Au₃AgIn₃Sb₂ (No. 119), biaxially strained by -2% in the (110) plane by MGGAC → DOS near EF (about ±0.2 eV) 0.269 states/eV per atom